Simulation summary

compound & symmetry & case & functional & displacement of Nb from the lattice site [Å] \\
\hline
beta-silicon nitride & P6$_{3}$/m, no. 176 & silicon-site niobium, defect charge of +1 & r2SCAN & 0.12 \\
wurtzite zinc(II) oxide & - & zinc-site niobium, defect charge of +3 & r2SCAN & 0.06 \\